First-principles data

When TiSn3S7Te (P3m1) (-1.2% uniaxial strain along [11-20]) is calculated with r2SCAN+rVV10 (remark: doubtful: the average over energy may be far from the value at the Fermi level itself, and can even change the other way), the density of states within about 0.4 eV of the Fermi level is 0.270 states/eV per atom.
We ran TM on C<sub>4</sub>Hf<sub>3</sub>Sn (Pm) (remark: doubtful: it includes the strain energy of another functional's geometry) and found that its formation energy is 0.14 eV per atom.
We ran r2SCAN+D3(BJ) on Hf<sub>2</sub>S<sub>2</sub>Se<sub>4</sub>V (P-3m1) ([0001] axis strained uniaxially by +1.6%) and found that its mean transverse strain is -0.114 %.
We ran DFT-r2SCAN on Al<sub>2</sub>RuTi (F-43m) (biaxial ε<sub>∥</sub> = +1.5%, (111) plane) and found that its volume is 14.6 Å³ per atom.